Computed values

Q: What does HSE06 give for FrCs3H4O4 in Cm, monoclinic?
A: The volume is 19.8 Å^3/atom.